compound, space group, system, theory, remark, result
Mg2YPd3, #123, "neutral Y-site vacancy (V_Y), supercell size: 24 atoms, reference: pure elements", r2SCAN+D3(BJ), -, defect formation enthalpy ΔHf 2.91 eV
Zr4GeC2S, #187, "(11-20) face, 6.7 Å thin film", WC, -, work function 2.62 eV
ordered Bi2Mo0.5W0.5O6, #5, -, GGA-PBEsol, -, V/N 13.7 Å³ per atom
Ta2Nb5, #139, "(110) face, 6.9 Å thin film", N12, -, density of electronic states g(E) within roughly 0.2 eV on either side of the Fermi level 1.356 states/eV per atom
Mg2Rh3Si, #65, -, GGA-PBEsol, -, density of electronic states g(E) within roughly 0.4 eV on either side of the Fermi level 0.236 states/eV per atom; Voigt–Reuss–Hill shear modulus 88.38 GPa; Young's modulus E in the Hill approximation 224.1 GPa; Poisson's ratio νH in the Hill approximation 0.268; polycrystalline longitudinal elastic wave velocity vl 5.980 km s⁻¹; aggregate shear-wave velocity VS 3.367 km s⁻¹
Ca2Ir3Si, #166, "neutral H interstitial (H_i), 24-atom supercell", GGA-PBEsol, -, density of electronic states g(E) within roughly 0.4 eV on either side of the Fermi level 0.609 states/eV per atom
YNi4Ga2Al, #166, -, HISS, -, density of electronic states g(E) within roughly 0.2 eV on either side of the Fermi level 0.331 states/eV per atom
BaSi2, P6/mmm, "Au substituting for Si, 4.17% Au", HSE, "doubtful: the cells may differ in a second way, such as a distortion that only some of them made, so their differences needn't come from the stated change", density of electronic states g(E) within roughly 0.4 eV on either side of the Fermi level 0.392 states/eV per atom
1T-platinum disulfide, -, -, LDA, doubtful: it relaxed to a cell whose proportions differ from the given one's by over 8%, Voigt–Reuss–Hill shear modulus 62.41 GPa; Young's modulus E in the Hill approximation 150.8 GPa; elastic stiffness c11 261.8 GPa; elastic stiffness c12 80.56 GPa; elastic stiffness c13 47.69 GPa; elastic stiffness c33 70.92 GPa
Ca2CrNbO6, #14, "(010) face, 8.2 Å thin film", GGA-PBEsol, not the ground state, calculated band gap 0.33 eV
Ti6ZnSn, #200, "neutral H interstitial (H_i), supercell size: 32 atoms, reference: pure elements", GGA-PBEsol, -, defect formation enthalpy ΔHf -0.62 eV
Fe3Si (triiron silicide), #225, "substitutional In impurity at the Si site (In_Si), 25% In substitution", HSE, -, density of electronic states g(E) within roughly 0.4 eV on either side of the Fermi level 0.407 states/eV per atom; spin polarization around the Fermi energy -48.40 %; total magnetization of the cell 34.33 μ_B; maximum atom-resolved spin moment 3.042 μ_B
SrRh2, #194, "(10-10) face, 14.0 Å thin film", r2SCAN-L, -, work function 2.54 eV
ScInSe2, #166, "(11-20) face, 7.7 Å thin film", HSE, -, electron affinity 3.44 eV
Heusler TiPd2Sn, -, -, r²SCAN, -, formation energy per atom -0.62 eV atom⁻¹
Fe2CoPt3, P2/m, "(001) surface, 13.0 Å film", r2SCAN+rVV10, -, density of electronic states g(E) within roughly 0.2 eV on either side of the Fermi level 0.719 states/eV per atom; spin polarization around the Fermi energy -59.05 %; maximum atom-resolved spin moment 3.436 μ_B
PtBi2Se, R-3m, "(11-20) surface, 4.0 Å film", HISS, -, density of electronic states g(E) within roughly 0.2 eV on either side of the Fermi level 0.210 states/eV per atom
CSi3, #59, -, GGA-PBEsol, -, density of electronic states g(E) within roughly 0.4 eV on either side of the Fermi level 0.146 states/eV per atom
Zr4Bi3, I-43d, "neutral Zr vacancy, 28-atom cell", GGA-PBEsol, -, density of electronic states g(E) within roughly 0.4 eV on either side of the Fermi level 0.770 states/eV per atom
RhAuCuZn, #216, "(110) face, 6.4 Å thin film", HSE12s, -, density of electronic states g(E) within roughly 0.2 eV on either side of the Fermi level 0.252 states/eV per atom
Ca2LaBiO6, #148, "(11-20) face, 9.0 Å thin film", r²SCAN, -, ionisation energy 5.67 eV
Ga5As3Se3, #25, "substitutional Ge impurity at the As site (Ge_As) (site 1 of 2), 1 in every 12 substituted", r2SCAN+D3(BJ)-ATM, "doubtful: the moment doesn't fit the electron count, so bands are partly filled on this k-mesh", total magnetization of the cell 0.778 μ_B; maximum atom-resolved spin moment 0.119 μ_B
Ir2NiO6, #136, "(001) face, 4.6 Å thin film", HSE, -, ionisation energy 5.45 eV
Ge4SeTe3, Cm, "neutral Te interstitial, 24-atom cell, from the pure elements", PET-OMat-S (machine-learned potential), -, defect formation enthalpy ΔHf 1.89 eV